{"formula": "FeAl6Ge2", "sg": "P-62m", "xc": "DFT (PBEsol)", "a-axis length [Å]": 6.721, "lattice parameter c [Å]": 3.617, "theoretical density [g/cm³]": 4.259, "average distance from each atom to its closest neighbor [Å]": 2.480}
{"formula": "NbV2Ge6", "sg": "C222", "xc": "r2SCAN meta-GGA", "a-axis length [Å]": 4.872, "b [Å]": 8.380, "lattice parameter c [Å]": 6.631, "theoretical density [g/cm³]": 7.736, "average distance from each atom to its closest neighbor [Å]": 2.593}